ωB97M-V/C-PCM//B3LYP-D4 gives H2O2 + Si(OH)(SiH3)3 → Si(OH)(OOH)(SiH3)2 + SiH4 (in water) (pure water as a continuum only, non-dissociated solutes at 1 mol/L) (remark: checked against only a few measurements) a change in Gibbs energy on reaction at 25 °C of -88.5 kJ mol⁻¹.
r²SCAN+rVV10 gives a C atom (in C8H21HfN2; bonded to 2 H, N and C; C-N 1.45 Å, C-C 1.53 Å) of the adsorbed product of the step O-Hf(NEt2)3* → O-HfH(NEt2)2* + EtN=CHMe (earlier: Hf(NEt2)4 binds at O-H and loses NEt2 as HNEt2) on (101)-oriented α-cristobalite SiO2 with a single-silanol surface concentration of 4.9 × 10¹⁴ cm⁻² (areal coverage of 0.61 per square nanometer) (remark: the product may have lower forms) a shortest C–H bond length of 1.10 Å, a max. C-H bond distance of 1.11 Å and a height h above the top non-H atom of the adsorbate-free slab of 3.2 Å.
r²SCAN-D4//PBE0-D3(BJ) gives the gas-phase reaction Al(CH3CH(CH3)O)(N(CH3)2)2 → Al(CH3CH(CH2)O)(N(CH3)2) + HN(CH3)2 (remark: not checked against measurements) a reaction enthalpy at 298 K of 173.8 kJ mol⁻¹.
HSE06 on r²SCAN+rVV10 geometries predicts that an antiparallel bilayer of SnS2 in AbC AcB stacking (at -2% biaxial strain, sites lettered from the bottom, anions in capitals) (remark: not checked against measurements) has an atom-averaged electrostatic potential of the upper layer minus that of the lower layer of 1.6 mV.
r²SCAN-D4//ωB97X-D3(BJ) predicts that the gas-phase dissociation Si(NMe2)(OMe)3 → Si(OMe)3 + NMe2 (remark: not checked against measurements) has a bond dissociation energy at 0 K of 3.99 eV.
TASK on r²SCAN geometries gives β-Ga2O3 (C2/m) with I on 2.78% of the O sites (1.6×10²¹ cm⁻³) (periodic array of neutral dopants, site beside 3 Ga (1 of them tetrahedral), at the undoped r2SCAN lattice, no spin-orbit coupling) (remark: not checked against measurements; forms that distort the whole host were lower) a doping-induced conduction band edge shift (aligned at the host cores) of -0.031 eV, a spectral weight retained by the conduction band edge of 92 % and an I character of the CBM of 1.4 %.
r²SCAN predicts that an O atom (bonded to 1 In, 1 Ga and 2 Zn; 2.84 Å from the defect) at an O vacancy (charge 0; the missing O was bonded to 3 In and 1 Ga; nearest metals In at 2.2 Å, Ga at 2.2 Å, In at 2.4 Å, In at 2.8 Å and In at 3.0 Å) in low-density a-InGaZnO4 model with ρ = 5.53 g·cm⁻³ (remark: not checked against measurements; a learned potential made the glass; with the core hole its sign may differ) has a ΔEB(O 1s, initial state) with respect to the pristine-film O average of 0.31 eV and an O 1s binding energy shift in the initial-state approximation, relative to the same atom without the defect of 0.53 eV.
HSE predicts that the O_{N}–B_{Si} center in beta-Si3N4 (charge -1, spin 1/2, on the N site with 3 Si at a mean 1.74 Å, about C1 symmetry, nucleus: O with 2 Si at 1.63 to 1.64 Å, part of the defect, 2.71 Å from the atom with the most spin) (remark: this charge is never the stable one) has an atomic p spin population ρp (PAW sphere) of 0.001 electrons.
r²SCAN gives a free-standing 1.49 nm thick (0001) film of Ru (P63/mmc) (7 atomic layers) (remark: not checked against measurements) a formation energy per atom relative to the parent bulk crystal at 0 K of 0.319 eV/atom and a surface excess energy based on nominal area at 0 K of 2.82 J/m2.
GGA-PBEsol gives LiNbO3 (R3c) (LiNbO3-type structure, in uniaxial strain normal to (10-10), lateral lattice held) a true stress at 1.2% elongation of 2.25 GPa, a true stress at 3% elongation of 5.20 GPa, a true stress at 6% elongation of 8.78 GPa, a true stress at 7.5% elongation of 9.61 GPa, a true stress at 8.1% elongation of 9.61 GPa and a true stress at 9% elongation of 9.53 GPa.
ωB97M-V//ωB97X-D3(BJ) gives gaseous C3F6 (name: hexafluoropropene) a C 2p character of the excess-electron orbital in the relaxed anion of 63 %, a F 2p character of the excess-electron orbital in the relaxed anion of 15 %, a C 2s character of the excess-electron orbital in the relaxed anion of 13 %, a contribution from outside the free atoms' occupied shells to the extra electron's orbital in the optimised anion of 9 % and an RMS radius of the excess-electron orbital in the relaxed anion of 1.7 Å.
r²SCAN gives a N_{i} center in Rh (in the lowest-energy configuration along its migration path) (remark: the same calculation in PBEsol missed its lab check) a V_rel of 8.5 Å3.
HISS predicts that oxygen vacancy (V_O) close to the interface between amorphous Al2O3 and amorphous In3GaZn2O8 (0.4 Å from interface 2 in a-Al2O3, coordinated by 2 Al and 2 Zn) (remark: one site in one model; one charge is only metastable; a lower structure may be missing; the same calculation in HSE06 missed its lab check) has an Et − Ev (+2/+1), a-In3GaZn2O8 of 5.18 eV and an Et − Ev (+2/0), a-In3GaZn2O8 of 3.97 eV.
r²SCAN-D4/SMD//B3LYP-D4 with no outer waters gives the aqueous conversion of [Ta(H3SiO4)2(OH)3(H2O)] (distorted octahedral, singlet, ligand bound by 2 O, protonated at O ×6) to [TaO(H3SiO4)2(OH)(H2O)2] (octahedral, singlet, ligand bound by 2 O, protonated at O ×6) (balanced by liquid water; ligand, in any protonation state: silicate) (remark: not checked against measurements) a ΔG°(25 °C) of 14.7 kJ mol⁻¹.
HSE06 on r²SCAN geometries gives an O atom (bonded to 1 In and 2 Ga; 2.64 Å from the defect) at an O vacancy holding two H (charge 0; as two H on metals; the missing O was bonded to 1 In and 2 Ga; nearest metals Ga at 1.9 Å, Ga at 2.0 Å, In at 2.2 Å, In at 3.5 Å and Ga at 3.7 Å) in amorphous oxide of In and Ga in the atomic ratio 1:1 (remark: such values missed their lab check; a learned potential made the glass) a ¹⁷O NMR quadrupolar coupling parameter C_Q of 4.42 MHz.
RPBE ΔSCF on r²SCAN+rVV10 geometries gives a surface Si atom (bonded to 3 Co, and to N of the adsorbate; 0.2 Å above the adsorbate-free surface's top heavy atom) beside intact adsorbed SiH2(NHtBu)2 on (111)-oriented CoSi2 with a bare surface ending in the atomic planes Si, Co, Si (areal coverage of 0.91 per square nanometer) (remark: its lab check passed, but had no case like this; at best metastable, as a reacted form is lower) a binding energy of the Si 2p3/2 photoemission line (zero at the Fermi level, calibrated using one measured line) of 99.46 eV and a XPS chemical shift of Si 2p3/2 from the substrate component of -0.04 eV.
ωB97M-V without VV10//ωB97X-D3(BJ) gives gaseous SbOCl2 (name: dichlorooxoantimony) (remark: not checked against measurements) a mean static electronic polarisability of 11.0 Å3.
HSE gives polar orthorhombic (Pca21) Hf0.5Zr0.5O2 with Gd on 12.5% of the cation sites, Ge on 6.25% of the cation sites and compensating vacancies on 3.12% of the O sites (stress-free, one quasi-random Hf13Zr13Gd4Ge2O62 cell) (remark: not checked against measurements) a bulk modulus K (VRH) of 190 GPa and an isotropic aggregate shear modulus, (GV + GR)/2 of 81 GPa.
LAK on r²SCAN geometries gives an O atom (bonded to 3 In and 1 Ga; to 2 In, 1 Ga and 1 Zn without the defect; 3.10 Å from the defect) at an O vacancy holding one H (charge -1; as H on metal; the missing O was bonded to 1 In and 3 Zn; nearest metals Ga at 1.5 Å, In at 1.8 Å, Zn at 2.5 Å, Zn at 2.6 Å and Zn at 3.3 Å) in amorphous indium gallium zinc oxide with an atomic ratio of In:Ga:Zn = 1:1:4 (remark: such values missed their lab check; a learned potential made the glass; metals trap two of the electrons, and in HSE06 such forms are almost never as stable as charge +1) a ¹⁷O NMR quadrupolar coupling parameter C_Q of -3.67 MHz.
PBE0-D3(BJ) gives the gas-phase reaction WOI3 → WOI2 + I (remark: not checked against measurements) a reaction enthalpy at 298 K of 241.8 kJ mol⁻¹ and a ΔS at 298 K and 1 bar of 127 J/(mol K).
B3LYP-D4/C-PCM with 12 explicit outer waters predicts that the aqueous [WO2(C6H4NO2)(OH)(H2O)] complex (octahedral, singlet, ligand bound by 1 carboxyl O and 1 ring N; ligand, in any protonation state: picolinate) has an avg. d(W–O_carboxyl) of 2.047 Å, an average W–N bond distance to the ligand ring of 2.326 Å, a mean distance from tungsten to its oxo oxygen atoms of 1.739 Å, a mean tungsten–oxygen distance for coordinated OH⁻ of 1.903 Å, an average tungsten–water bond length of 2.329 Å and a no. of H-bonds donated to outer H₂O of 3.
HISS gives a H_{i} center in ferroelectric orthorhombic HfO2 (net spin moment: 0 μB for charge +1, 1 μB for charge 0) (remark: one charge is never the lowest (negative U)) a mass-weighted displacement ΔQ between charge states +1 and 0 of 2.74 amu^½ Å and a largest shift in atomic position between the relaxed +1 and 0 charge states of 0.45 Å.
PBEsol ΔSCF on r²SCAN+rVV10 geometries gives a surface Ti atom (bonded to 8 Si, and to C of the adsorbate; 0.1 Å below the adsorbate-free surface's top heavy atom) beside reacted GaMe3 (split into C2H6Ga (on Si and Ti) and CH3 (on Si and Ti)) on pristine C54 TiSi2(001) (areal coverage of 0.64 per square nanometer) (remark: its lab check passed, but had no case like this; the thin slab distorts; the surface is metastable, as it has a lower form; other products may be lower) a XPS chemical shift of Ti 2p3/2 from the substrate component of 0.30 eV.
ωB97M-V/SMD//B3LYP-D4 with no outer waters gives aqueous [Ni(CH2N5)2(H2O)4] (octahedral, triplet, ligand bound by 2 ring N; ligand, in any protonation state: 5-aminotetrazolate) a lowest Wiberg bond order from Ni to the ligand's ring N of 0.23, a highest Wiberg bond order from Ni to the ligand's ring N of 0.25, a smallest Ni–O(water) Wiberg bond index (WBI) of 0.14 and a largest Ni–water Wiberg bond order of 0.15.